| compound | space group | case | method | remark | result |
|---|---|---|---|---|---|
| Y<sub>2</sub>GaTe | C2/c, #15 | substitutional Si impurity at the Ga site (Si<sub>Ga</sub>), 1 in 10 | PBEsol | - | DOS within ~0.4 eV of E<sub>F</sub> 0.584 states/eV per atom |
| Zr<sub>3</sub>NbO | Pm-3m, #221 | - | r2SCAN | - | DOS within ~0.4 eV of E<sub>F</sub> 0.774 states/eV per atom |
| Hf<sub>3</sub>Rh<sub>2</sub>CuGaAl<sub>2</sub> | Cm, #8 | substitutional Zn impurity at the Al site (Zn<sub>Al</sub>), 1 in 6 | HSE06 | doubtful: the average over energy may be far from the value at the Fermi level itself, and can even change the other way | DOS within ~0.4 eV of E<sub>F</sub> 0.247 states/eV per atom |
| Mg2YCu2Ge2 | R-3m | - | TM | - | DOS within ~0.4 eV of E<sub>F</sub> 0.212 states/eV per atom |
| In5P3As2 | C2/m | Se substituting for P (site 2 of 2), 1 in 9 | LDA | - | DOS within ~0.4 eV of E<sub>F</sub> 0.442 states/eV per atom |
| MgLaPd<sub>4</sub>In<sub>2</sub> | R-3m, #166 | substitutional Pb impurity at the Mg site (Pb<sub>Mg</sub>), 1 in 4 | SCAN+rVV10 | - | DOS within ~0.4 eV of E<sub>F</sub> 0.461 states/eV per atom |
| FeCo<sub>6</sub>P<sub>4</sub> | P-6m2, #187 | neutral P vacancy (V<sub>P</sub>) (9-fold site), 33-atom cell | r2SCAN | not the ground state | DOS within ~0.4 eV of E<sub>F</sub> 0.605 states/eV per atom; spin polarisation near the Fermi level -38.08 %; total magnetization of the cell 15.87 Bohr magnetons; maximum local spin moment 2.967 Bohr magnetons |
| La<sub>3</sub>Au<sub>2</sub>Ag<sub>3</sub> | P-62m, #189 | neutral interstitial O atom (O<sub>i</sub>), 24-atom cell | AM05 | - | DOS within ~0.4 eV of E<sub>F</sub> 0.699 states/eV per atom |
| HfTi<sub>2</sub>C<sub>2</sub>N | I4mm, #107 | neutral interstitial H atom (H<sub>i</sub>), 30-atom cell | r2SCAN | - | DOS within ~0.4 eV of E<sub>F</sub> 0.257 states/eV per atom |
| TiCoPtGa | R3m, #160 | - | PBEsol | doubtful: the average over energy may be far from the value at the Fermi level itself, and can even change the other way | DOS within ~0.4 eV of E<sub>F</sub> 0.518 states/eV per atom |
| Ta<sub>3</sub>Si<sub>5</sub>C<sub>8</sub> | P3m1, #156 | - | PBEsol | - | DOS within ~0.4 eV of E<sub>F</sub> 0.312 states/eV per atom |
| NbRh | P4/mmm, #123 | substitutional Ta impurity at the Nb site (Ta<sub>Nb</sub>), 1 in 16 | r2SCAN | - | DOS within ~0.4 eV of E<sub>F</sub> 0.826 states/eV per atom |
| Ti<sub>5</sub>Se<sub>4</sub> | I4/m, #87 | - | r2SCAN | - | DOS within ~0.4 eV of E<sub>F</sub> 0.746 states/eV per atom |
| ScHf<sub>2</sub>Pt<sub>9</sub> | P4/mmm, #123 | substitutional W impurity at the Hf site (W<sub>Hf</sub>), 1 in 8 | PBEsol | - | DOS within ~0.4 eV of E<sub>F</sub> 0.312 states/eV per atom |
| Ca<sub>5</sub>GaGe<sub>2</sub> | I4/mcm, #140 | neutral Ga vacancy (V<sub>Ga</sub>), 32-atom cell | HSE06 | - | DOS within ~0.4 eV of E<sub>F</sub> 0.426 states/eV per atom |
| TiCuAl<sub>4</sub> | I4/mmm, #139 | substitutional Ag impurity at the Cu site (Ag<sub>Cu</sub>), 1 in 4 | PBEsol | - | DOS within ~0.4 eV of E<sub>F</sub> 0.817 states/eV per atom |